Computed values

Formula; Space group; Case; Method; Remark; Result
Ga6N2PAs3; P3m1; -; rev-vdW-DF2; -; calculated band gap 0.00 eV
Sc3Ir2Cu; P4/mmm; -; PBEsol; -; V/N 16.4 Å³/atom
Ba2LiNS; P4/mmm; -; PET-OMat-S (machine-learned potential); -; formation energy -1.00 eV/atom
AgS4Sn2Y; P2/m; -; PBEsol; without LO-TO splitting; highest Γ-point phonon frequency 280 1/cm
IrTi3Zr2; R-3m; -; PBEsol; -; V/N 17.8 Å³/atom
GaIn2Na3O6; C2/m; -; r2SCAN; -; m_e* 0.30 m0
AgAlS3Zn; Cm; -; rev-vdW-DF2; -; formation energy -0.85 eV/atom
C4MoSi2V; P3m1; at 4 GPa; PBEsol; -; N(E) within ~0.2 eV of E_F 0.447 states/eV per atom